DFT results

HLE17 run on Ir₂Pt(001) surface [Cmcm], 9.6 Å slab finished: theoretical energy gap = 0.00 eV
HISS run on NaFeF3 [Pnma] finished: theoretical energy gap = 4.77 eV
HSE12 run on NbW₃C₄ [Fmm2] finished: theoretical energy gap = 0.00 eV
HSE run on TaTi₄C₅(001) surface [I4/m], 4.3 Å slab finished: theoretical energy gap = 0.00 eV
r2SCAN-L run on Ni₅SiSe₂ [I4/mmm] finished: theoretical energy gap = 0.00 eV
LDA run on Zn₃SSe₂ [Cc] finished: theoretical energy gap = 1.25 eV
HSE03 run on SrCaZnP₂(010) surface [Cmc2₁], 8.0 Å slab finished: theoretical energy gap = 0.96 eV
HISS+SOC run on ScIrO₄(010) surface [P2₁/c], 7.6 Å slab (remark: doubtful) finished: theoretical energy gap = 1.35 eV
HSE run on GaSnBi(110) surface [I4mm], 12.2 Å slab finished: theoretical energy gap = 0.00 eV
vdW-DF-cx run on ordered LaP₀.₈Sb₀.₂ [C2/m] finished: theoretical energy gap = 0.00 eV
HSE run on Cu₂SbTe₃(010) surface [Cc], 22.0 Å slab finished: theoretical energy gap = 0.00 eV
r2SCAN+SOC run on Zr₄Al(110) surface [I4/m], 14.9 Å slab finished: theoretical energy gap = 0.00 eV
r²SCAN run on CoPdSn₂(101̄0) surface [P3̄m1], 3.4 Å slab finished: theoretical energy gap = 0.00 eV
HSE run on LaIr2Al2, (100) film, about 8 Å thick (on the ordered crystal's own axes), with Cd for the outermost Al finished: theoretical energy gap = 0.00 eV
HSE run on CoAsS(010) surface [Pmn2₁], 4.5 Å slab finished: theoretical energy gap = 0.00 eV [lab value: bulk CoAsS (cobaltite, Pca21): band gap 0.5 eV]
HSE run on KAsSeO₆(112̄0) surface [P312], 7.3 Å slab finished: theoretical energy gap = 4.22 eV
HSE run on Sr₈RhAu₂(010) surface [C2/m], 9.6 Å slab finished: theoretical energy gap = 0.00 eV
GGA-PBEsol run on MgZrRhZn(110) surface [F4̄3m], 9.1 Å slab finished: theoretical energy gap = 0.00 eV
HSE run on ThCo₂P₂ [P4/nmm] finished: theoretical energy gap = 0.00 eV
HSEsol run on BaNiSb [P2₁3] finished: theoretical energy gap = 0.00 eV
HSE run on PbO [Fm3̄m] finished: theoretical energy gap = 0.00 eV [lab value: PbO (litharge (α, tetragonal), P4/nmm): band gap 1.9 eV]
GGA-PBEsol run on Ir₄Sb₃AsTe₄ [P1] finished: theoretical energy gap = 0.46 eV
TASK run on BaAlAsPO₈ [P3m1] finished: theoretical energy gap = 0.00 eV
HSE06+D3(BJ) run on Zr3TaS8 [R-3m], sheet, 1 layer finished: theoretical energy gap = 0.00 eV
r²SCAN run on Ti₆CuGa₂(101̄0) surface [P6̄2m], 6.3 Å slab finished: theoretical energy gap = 0.00 eV
BLYP run on YScAlInN₄ [P2/m] finished: theoretical energy gap = 1.63 eV
PBEsol+DMFT run on ZrMnRh₂ [Fm3̄m] finished: theoretical energy gap = 0.00 eV
HISS run on half-Heusler TiNiGe [F-43m] finished: theoretical energy gap = 0.83 eV
GGA-PBEsol run on Cd₂OSe(110) surface [I4̄2d], 7.9 Å slab finished: theoretical energy gap = 0.85 eV
HSE run on Ga₆P₅Sb(010) surface [Cm], 11.7 Å slab finished: theoretical energy gap = 1.10 eV
GGA-PBEsol run on RhGa₃(100) surface [P4₂/mnm], 16.2 Å slab finished: theoretical energy gap = 0.00 eV
LDA run on Sc₂S₃(001) surface [Fddd], 21.8 Å slab finished: theoretical energy gap = 1.02 eV [lab value: bulk Sc2S3 (Fddd): band gap 2.8 eV]